Al₃Pt₂Si (space group Cmc2₁), (201) slab by r²SCAN -> surface energy 1.44 J/m²
RuCrBa₂O₆ (space group R-3m) by r²SCAN -> volume 13.5 Å³ per atom
CuLaSb₂O₅ (space group Pc) by r2SCAN+rVV10 -> volume 15.3 Å³ per atom
Mg₄CaTe₅ (space group C2/m) by HSE06 -> computed least direct gap 2.06 eV, computed band gap with spin-orbit coupling 1.26 eV
AlInS₂ (space group P3m1) by optB86b-vdW -> density 3.42 g/cm³, energy above competing phases 136 meV/atom
BeMn₆Nb₆Si₃As₂ (space group P321) by r2SCAN+DMFT at 600 K with a fixed double counting -> magnetic ions' share of the states at the poorer edge of the gap by DMFT, taken as 0 if there is no gap or a wide band sets it 0.00 %
Au₅La₃Si₂ (space group P-6m2) by r²SCAN -> density 10.44 g/cm³, energy above competing phases 32 meV/atom, cohesive energy 4.67 eV/atom, states at Fermi level 0.61 per eV per atom
SnS3 (space group P21/m) by r2SCAN+rVV10 -> shear modulus 9 GPa, Young's modulus 24 GPa
AlGa₂SbTe₆ (space group P1) by r2SCAN+rVV10 -> volume 32.5 Å³ per atom
Hg₂Cs₂TeS₂ (space group Amm2) by r2SCAN+rVV10 -> density 4.78 g/cm³, energy above competing phases 95 meV/atom, cohesive energy 2.40 eV/atom
WV₆O₁₂ (space group R-3) by r²SCAN -> energy of formation -2.54 eV per atom
MnMo₃ (space group P4/nmm), (103) slab by r²SCAN -> work function 4.48 eV